At the rev-vdW-DF2//r2SCAN+rVV10 level, the ligand transfer F* + SiHCl(CH3)2 → Cl* + SiHF(CH3)2, which hands Cl to a top Ga atom (originally bonded to 5 F) on GaF3(01-12) slab at its fivefold-coordinated site (cell area 2.01 nm²) (remark: not checked against measurements; the ligand ends on another atom) shows a ΔE_rxn (separated reactants → separated products) of -0.60 eV and a reaction energy of the product desorption step of 0.54 eV. At the detailed balance with unit sticking on RPBE//rev-vdW-DF2 level, the CH3CHO adsorbate on the Co/Si-terminated CoSi2(110) facet (remark: the same calculation in rev-vdW-DF2 missed its lab check on binding energies) shows a log10 k_des (s⁻¹) at 200 °C of 9.0, a log10 k_des (s⁻¹) at 300 °C of 10.5 and a log10 k_des (s⁻¹) at 400 °C of 11.5. According to transition-state theory on rev-vdW-DF2//r2SCAN+rVV10, the reaction O-H* + HfCp(NMe2)3 → O-Hf(C5H5)(NMe2)2* + HNMe2 (HfCp(NMe2)3 = (cyclopentadienyl)tris(dimethylamido)hafnium) at a full inhibitor layer of pivalic acid (bound by tBuCOOH + OH* → C5H9O2* + H2O; 3.3 per nm²) on a-HfO2 with an OH site density of 6.7 sites/nm² (1.19 nm² slab cell, gas phase at 10 Pa) (remark: not checked against measurements; a surface atom is drawn up, over an unknown barrier; an unconfirmed saddle; one patch of a glass that a learned potential made; with estimated vibrations) has a log10(net TOF / s⁻¹) at 150 °C, without competing reactions of -32.1, a log10(net TOF / s⁻¹) at 250 °C, without competing reactions of -27.3 and a log10(net TOF / s⁻¹) at 350 °C, without competing reactions of -24.1. According to PW6B95-D3(BJ)//ωB97X-D3(BJ), the gas-phase oxidative insertion of Rh(cod)(acac) into SiH2Cl2 to form RhH(SiHCl2)(cod)(acac) (acac: acetylacetonate, cod: 1,5-cyclooctadiene) (remark: the same calculation in ωB97M-V missed its lab check on transition metals' reaction enthalpies) has an enthalpy of reaction at 298 K of -19.6 kJ mol⁻¹. According to r2SCAN+rVV10, the reaction Si-CH3 + HF → Si-F + CH4 of one molecule with one Si-CH3 bond in organosilicate glass (SiCOH) with one methyl group to three Si (modelled as Si30C10O55H30) (at one 1.83 Å bond picked for a low transition state, with the attacked Si bonded to 3 O and 1 C, and the leaving C to 3 H and 1 Si at angles of 109°, 111° and 113° to the bond) (remark: barely checked against measurements; the glass is a bond-switching model; probably about 0.2 eV too low, to judge by coupled cluster on molecules) has a TS energy (relative to the isolated molecule and bare glass) of 1.27 eV and a barrier height from the molecule's lowest-energy configuration adjacent to the bond of 1.59 eV. According to transition-state theory on r2SCAN+rVV10, one Kr atom in a-AlN (at the diffusion-path bottleneck for a single cell, surrounding ring of 5 Al and 5 N, nearest atom of the undisturbed glass 1.48 Å from the centre, closest gas–glass pair Kr–Al at 2.50 Å) (remark: not checked against measurements; a learned potential made the glass; bonds of the glass change; a lower path may be missing; uncertain by an order of magnitude or more; a real film may be far more permeable) has a log₁₀[P/(mol m⁻¹ s⁻¹ Pa⁻¹)] (that cell, dilute gas, 25 °C) of -160.1, a log₁₀[P/(mol m⁻¹ s⁻¹ Pa⁻¹)] (that cell, dilute gas, 200 °C) of -106.3 and a log₁₀[P/(mol m⁻¹ s⁻¹ Pa⁻¹)] (that cell, dilute gas, 400 °C) of -79.1. According to PBE0-D3(BJ)//ωB97X-D3(BJ), the reactant complex of the gas-phase addition MoO2Cl2 + NH3 → MoO(NH2)(OH)Cl2 (singlet) (remark: not checked against measurements) has a H(298 K) − ΣH(free reactants, 298 K) of -68.2 kJ mol⁻¹. At the ωB97X-D3(BJ) level, gaseous Mo(allyl)2 (name: bis(allyl)molybdenum) (remark: a ground state's spin is unsure) shows a zero-point energy E_ZP of 3.821 eV. At the transition-state theory on r2SCAN+rVV10 level, the reaction Ru(tmm)(CO)3 → Ru(tmm)(CO)2* + CO* (Ru(tmm)(CO)3 = tricarbonyl(trimethylenemethane)ruthenium) at a full inhibitor layer of benzenethiol (bound by PhSH → C6H5S* + ½ H2; 2.8 per nm²), less one molecule per cell, on bare TiN(100) surface (1.78 nm² slab cell, gas phase at 10 Pa) (remark: not checked against measurements; a spectator ligand has slipped on or left its metal; an unconfirmed saddle; its electronic state is in doubt; the product can fall back, so it assumes a further step that takes 1 s; with estimated vibrations) shows a log10(net TOF / s⁻¹) at 150 °C, without competing reactions of -8.2, a log10(net TOF / s⁻¹) at 250 °C, without competing reactions of -7.1 and a log10(net TOF / s⁻¹) at 350 °C, without competing reactions of -6.8. At the RPBE on rescaled r2SCAN geometries level, an unsupported (111) film with a thickness of 0.18 nm, made of Mo (No. 229) (conduction along [10-1] at 300 K, 2 atomic planes thick) (remark: not checked against measurements) shows a width-normalised ballistic conductance for a chemical potential shift of -0.2 eV of 0.000 G₀/nm, a width-normalised ballistic conductance for a chemical potential shift of -0.1 eV of 0.000 G₀/nm, a width-normalised ballistic conductance for a chemical potential shift of +0.1 eV of 0.000 G₀/nm and a width-normalised ballistic conductance for a chemical potential shift of +0.2 eV of 0.000 G₀/nm. At the B2GP-PLYP-D3(BJ)//ωB97X-D3(BJ) level, the gas-phase dissociative ionization e⁻ + CoH(CO)4 → Co(CO)4⁺ + H + 2 e⁻ (remark: not checked against measurements; the double hybrid and the other functionals disagree; a ground state's spin is unsure) shows a thermochemical threshold at 0 K of 11.60 eV. According to DD-PBE0, amorphous indium gallium zinc oxide (In:Ga:Zn = 1:2:1 in atomic ratio) with interstitial oxygen (at a site where it rests at charge 0 as a peroxide ion, with O bonded to Zn at 2.08 Å, Ga at 2.17 Å, In at 2.22 Å, and O bonded to Ga at 2.12 Å, In at 2.18 Å) (remark: a learned potential made the glass; not checked against measurements, and a related check on crystals missed; one site in one model) has a charge-state transition level (2-/0) under the CBM of 1.72 eV and a charge-state transition level (2-/0) referenced to the VBM of 1.92 eV. At the a collision-limit estimate on r2SCAN-D4//PBE0-D3(BJ) level, the gas-phase reaction [InCl2(OMe)]2 → 2 InCl2(OMe) (remark: not checked against measurements) shows an upper-bound log10 k(p→∞) at 200 °C, with k in s⁻¹ of -5.2, an upper-bound log10 k(p→∞) at 300 °C, with k in s⁻¹ of -0.7 and an upper-bound log10 k(p→∞) at 400 °C, with k in s⁻¹ of 2.4. At the ωB97M-V//ωB97X-D3(BJ) level, the gas-phase ion-pair formation e⁻ + MoMe2 → MoMe⁺ + CH3⁻ + e⁻ (remark: not checked against measurements) shows a thermochemical threshold at 0 K of 9.46 eV. At the detailed balance with unit sticking on RPBE//rev-vdW-DF2 level, AlCl adsorbed on Rh(111) (remark: the same calculation in rev-vdW-DF2 missed its lab check on binding energies) shows a log10 k_des (s⁻¹) at 200 °C of -14.0, a log10 k_des (s⁻¹) at 300 °C of -8.9 and a log10 k_des (s⁻¹) at 400 °C of -5.3. At the LC-ωPBE-D3(BJ)/SMD//B3LYP-D4 level, the aqueous reaction H2O2 + Ge(SiH3)3(SiH2OH) → H2O + Ge(SiH3)3(OSiH2OH) (undissociated molecules at 1 mol/L in pure water, no explicit solvent) (remark: checked against only a few measurements) shows a ΔG of reaction (25 °C) of -424.0 kJ mol⁻¹.